SnGeO4 (I-4m2); DFT-r2SCAN; calculated band gap 2.07 eV
V3Ge2Sn (Imm2); r2SCAN+SOC (remark: doubtful); calculated band gap 0.00 eV
As2Sb2S3 (R-3m); rVV10; calculated band gap 0.00 eV
AlBNAs (R3m); DFT-PBEsol; calculated band gap 0.15 eV
Ag2Zn2In2TeSe5 (P1); PBEsol+D3(BJ); calculated band gap 0.00 eV
Al2BP2As (P3m1), (0001)-plane biaxial strain: +0.5%; DFT-HSE06; calculated band gap 1.80 eV
NaLiScMnSe4 (P2/m); PBEsol+DMFT; calculated band gap 0.00 eV
La2Ni3Sn (P-6m2), with the lattice vectors of La2Ni3Ge; HISS; calculated band gap 0.00 eV